Calculated properties

| Compound | Symmetry | Functional | E_form [eV atom⁻¹] |
|---|---|---|---|
| Ga4Sc2Er | #139 | MACE-MPA-0 (machine-learned potential) | -0.61 |
| PdIrLaSb2 | #129 | SevenNet-0 (machine-learned potential) | -0.82 |